DFT results

Formula	Symmetry	Case	Functional	Remark	Result
an isolated pair of neutral Mo and In atoms	-	lowest electronic state found, head-on collision, by centre-of-mass energy	scalar-relativistic r2SCAN	not checked against measurements	distance of closest approach (at 1 eV) 2.170 Å; distance of closest approach (at 3 eV) 2.022 Å; distance of closest approach (at 10 eV) 1.771 Å; distance of closest approach (at 30 eV) 1.507 Å; distance of closest approach (at 100 eV) 1.203 Å; distance of closest approach (at 300 eV) 0.938 Å
monoclinic HfO2	P21/c	interstitial Ru, net spin 0 μB at charge 0 and 1 μB at charge -1, in a metastable form at charge 0	DD-r2SCAN	one charge is never the lowest (negative U)	transition level above valence band (0/-1) 4.88 eV; transition level below conduction band (0/-1) 1.70 eV
clean (0001)-oriented α-Al<sub>2</sub>O<sub>3</sub> surface	-	surface Al atom (bonded to 3 O, and to N of the adsorbate; 0.3 Å above the adsorbate-free surface's top heavy atom) beside intact adsorbed HNMe2, at a coverage of 0.73/nm²	r2SCAN ΔSCF on r2SCAN+rVV10 geometries	-	core-level Al 2p3/2 binding-energy shift (relative to the substrate's own line) -0.51 eV; initial-state part of the Al 2p3/2 shift (relative to the substrate's own line) -0.86 eV; final-state (screening) part of the Al 2p3/2 shift (relative to the substrate's own line) 0.35 eV
H-terminated 4H-SiC(0001) (one H per surface Si atom)	-	band of the Si-H stretch of SiH bonded to three C (the lower in wavenumber of 2 such; 2 modes per cell) at the reacting site after the step Si-H* + HfCl4 → Si-HfCl3* + HCl, 1.0 nm² per periodic cell	rev-vdW-DF2	the product may have lower forms	mean length of the stretching bonds 1.534 Å
amorphous In-Ga-Zn oxide (In:Ga:Zn = 5:1:6)	-	O atom (bonded to 3 In and 1 Zn; 3.59 Å from the defect) at interstitial H (charge -1; as a hydroxyl; nearest metals Zn at 2.5 Å, In at 2.6 Å, In at 2.6 Å, Ga at 2.7 Å and Zn at 2.9 Å)	HSE06 on r2SCAN geometries	such values missed their lab check; a learned potential made the glass; it may ionize in a larger cell; metals trap two of the electrons, and in HSE06 such forms are almost never as stable as charge +1; the sign means little, as η is near 1	quadrupole coupling C_Q of ¹⁷O 2.56 MHz
breakup of a free Ga(NCO) molecule into atomic gallium and NCO⁻ on electron capture	-	-	r2SCAN-D4//ωB97X-D3(BJ)	not checked against measurements	thermochemical threshold energy at 0 K 1.22 eV
interstitial K in amorphous Si<sub>3</sub>N<sub>4</sub>	-	q = +1, average of the lowest-energy sites of the cells	r²SCAN	this method missed its lab check; a learned potential made the glass; the guest binds to a flaw of the glass in some cells	distance from K to its nearest atom 2.56 Å
CuAu-type In<sub>0.5</sub>Ga<sub>0.5</sub>As	-	In-site vacancy (V<sub>In</sub>), total spin moment of 1 μB in the 0 charge state and 2 μB in the -1 charge state	HSE06 + one-dimensional multiphonon theory	a lower electronic state was found; near or past the s-wave limit, so it only shows fast capture; such values missed their lab check badly, and real capture can be far faster	direct multiphonon capture cross-section at 300 K (hole capture at charge -1) 1e-12 cm²; direct multiphonon capture cross-section at 150 K (hole capture at charge -1) 7.3e-13 cm²; direct multiphonon capture cross-section at 450 K (hole capture at charge -1) 9.2e-13 cm²; direct multiphonon capture coefficient at 300 K (hole capture at charge -1) 1.8e-05 cm³/s; activation energy of the capture cross-section near 300 K (hole capture at charge -1) 0.00 eV
RhBr3	C2/m	-	rev-vdW-DF2	not checked against measurements; has imaginary modes	energy of formation (from solid Rh and Br₂ gas) -0.67 eV per atom
amorphous 3:1:2 indium-gallium-zinc oxide	-	H atom (of a hydroxyl; nearest O at 0.977 and 2.32 Å; its O has In at 2.29 Å (which has 6 O), In at 2.32 Å (5 O), In at 2.37 Å (4 O)) at interstitial H (charge -1; as a hydroxyl; nearest metals In at 2.7 Å, In at 2.8 Å, In at 2.8 Å, Ga at 2.9 Å and Zn at 3.3 Å)	r²SCAN	such values missed their lab check, which had only other elements; a learned potential made the glass; it may ionize in a larger cell; metals trap two of the electrons, and in HSE06 such forms are almost never as stable as charge +1	quadrupole coupling C_Q of ²H 0.271 MHz; field-gradient asymmetry η 0.01
the reaction CH3CH2C(O)CCHCHC* → CH3CH2CO* + CCHCHC* on Co(0001)	-	-	RPBE//rev-vdW-DF2	-	activation barrier from the adsorbed reactant 0.47 eV
gaseous tricarbonyl(2,3-dimethylbutadiene)ruthenium (Ru(dmbd)(CO)3)	-	C atom (bonded to 2 H, C and Ru; one of 2 alike), molecule in isolation	PBEsol ΔSCF on r2SCAN+rVV10 geometries	its lab check passed, but lacked some of these elements	core-level C 1s binding energy (from the vacuum level, calibrated to one measured line) 289.96 eV; core-level C 1s binding-energy shift (relative to C bonded to 4 H in gaseous CH4) -0.88 eV